Calculated properties

Task: estimate the r2SCAN result for Zr6Sb2N (C2/m, no. 12).
Answer: DOS at the Fermi level 0.53 per eV per atom

Task: estimate the r2SCAN result for Nb2Pd9Cu (P4/mmm, no. 123).
Answer: DOS at the Fermi level 0.30 per eV per atom

Task: estimate the r2SCAN result for Y6MgZn5 (Immm).
Answer: DOS at the Fermi level 0.87 per eV per atom

Task: estimate the r2SCAN result for LaY2Cu4Ge4 (Immm).
Answer: DOS at the Fermi level 0.21 per eV per atom